With rev-vdW-DF2, we obtain for Ni/Si-terminated NiSi(111) with one Si atom 4.9 Å below the surface replaced by Ga (axes b < a < c) (remark: this method missed its lab check on pure metals) an E$_{subst}$ for Ga replacing Si, with μ(Ga) = E(GaH$_3$, gas) − (3/2)E(H$_2$, gas) and μ(Si) = E(solid Si) per atom of -1.24 eV. Calculations on a single Ge_Sc defect 2.6 Å beneath the Sc-terminated ScSi(010) surface (axes c < a < b) with rev-vdW-DF2 (remark: this method missed its lab check on pure metals; run without spin, though it may be magnetic) yield a formation energy of substitutional Ge on the Sc site (referenced to the elemental solids) of 2.93 eV.